Calculated properties

According to DFT (LDA), CuIn3Bi3 intermetallic (Fmm2) has an electronic DOS in a window of about ±0.2 eV centered on the Fermi energy of 0.428 states/eV per atom.

At the DFT (r2SCAN) level, Sc4Pt2PdNi intermetallic (R-3m) (pressurized to 12 GPa) shows an a of 4.496 Å, a lattice constant c of 22.02 Å, a ρ_calc of 9.502 g/cm^3, a mean nearest-neighbour distance of 2.711 Å, a d_min(Sc–first shell) of 2.697 Å and a distance from scandium to the furthest atom in its first coordination sphere of 3.175 Å.

At the DFT (PBEsol) level, MnRh2In intermetallic (P4/mmm) (-1% isotropic strain within the (001) plane) shows a calculated electronic band gap of 0.00 eV.

At the MACE-MPA-0+D3(BJ) (machine-learned potential) level, CdGePSb (P1) (58% unlike-species pairs, P1 ordering) shows a bulk modulus B0 of 56 GPa.

At the RPA@r²SCAN level, the strontium indium arsenide SrInAs (P-6m2) shows a formation enthalpy of -0.60 eV atom⁻¹.

At the DFT (PBEsol) level, the rubidium copper chromium telluride RbCuCrTe2 (I-4m2) shows an average volume per atom of 27.1 A^3/atom.

At the PET-OMat-S (machine-learned potential) level, Cs2AgCoCl6 (P-3m1) shows an average volume per atom of 31.2 A^3/atom.

According to rVV10, C15H7Cl2N4O2 (P2_1/c) (pressurized to 0.5 GPa) has a lowest zone-centre optic mode frequency (negative when imaginary) of 27.01 cm⁻¹.

At the DFT (r2SCAN) level, HfMoNb intermetallic (P3m1) shows an electronic DOS in a window of about ±0.2 eV centered on the Fermi energy of 0.926 states/eV per atom, a ⟨vF⟩ of 4.083 10⁵ m/s, a Voigt–Reuss–Hill shear modulus of 45.40 GPa, an E_Hill of 125.1 GPa, a relative energy E_rel (reference: P4/nmm structure) of 24.17 meV per atom and a Poisson's ratio (Hill) of 0.377.

According to hybrid DFT (HSE06), Ir2PtCu intermetallic (P4/mmm) (remark: without LO-TO splitting) has an ω_max(Γ) of 238 cm⁻¹.

According to DFT (PBEsol), Ru2Ni4CoCu (C222) has a ρ_calc of 10.38 g/cm^3, a mean nearest-neighbour distance of 2.483 Å, an a of 4.991 Å, a lattice parameter b of 7.138 Å, a lattice constant c of 5.024 Å and an average distance from the Ni site to its 12 nearest neighbors of 2.511 Å.

According to DFT (r2SCAN), the palladium platinum germanide PdPtGe (P6_3mc) (-2.4% isotropic strain within the (0001) plane) has an average volume per atom of 15.9 A^3/atom.